Calculated properties

Task: estimate the hybrid DFT (HSE06) result for the In vacancy (V_In) in cubic InP (space group F-43m) (charge 0, spin 1/2, about Cs symmetry, nucleus: P with 3 P at 2.25 Å, part of the defect, 5.2 Å from the atom with the most spin) (remark: a lower, rearranged state exists; the state is in doubt; rough, as it's sensitive to the k-mesh; the isotropic part lacks core polarization).
Answer: weakest principal phosphorus-31 hyperfine coupling 1.09 MHz, ³¹P principal hyperfine coupling constant (intermediate in magnitude) 1.22 MHz and ³¹P A-tensor principal component of greatest magnitude 2.64 MHz